Simulation summary

* non-crystalline InGaZnO₄ formed by cooling at 3 kelvin per picosecond, O atom (neighbours In at 2.29 Å (which has 6 O), Zn at 2.29 Å (4 O), In at 2.29 Å (5 O), In at 2.32 Å (5 O), In at 2.34 Å (6 O); 2.82 Å from the defect) at an O vacancy (charge +1; the missing O was bonded to 2 In and 1 Ga; nearest metals In at 2.0 Å, Ga at 2.0 Å, In at 2.1 Å, Ga at 3.3 Å and Zn at 3.5 Å): LAK on r2SCAN geometries (remark: a learned potential made the glass; it may ionize in a larger cell; this form is never the stable one in HSE06) s-projected atomic spin population (PAW sphere) 0.011 electrons, p-projected spin density integrated over the atomic PAW sphere 0.084 electrons